| formula | space group | functional | elastic-constant Debye temperature T$_D$ [K] |
|---|---|---|---|
| strontium trisulfide | P-42$_1$m | PBEsol | 346.0 |